First-principles data

| formula | space group | case | method | valence band maximum below the vacuum level [eV] |
|---|---|---|---|---|
| MgGeN2 | R3m | (11-20)-oriented surface, 9.6 Å thick film | GGA-PBE | 4.8 |